First-principles data

TASK predicts that an O vacancy near the interface of monoclinic HfO2(001) on amorphous SiO2 (0.2 Å into the monoclinic HfO2 from interface 1) (remark: one site in one model; one charge is only metastable; the same calculation in HSE06 missed its lab check) has an ε(-1/-2) − E_VBM (monoclinic HfO₂) of 5.62 eV.